Computed values

1. rhombohedral CuSe3Te4Y8 (space group R-3m): r2SCAN unit-cell edge length a 8.392 Å, unit-cell parameter c 21.07 Å
2. triclinic Ag2PtSr5 (space group P-1): PBEsol average DOS within approximately ±0.4 eV of the Fermi level 0.578 states/eV per atom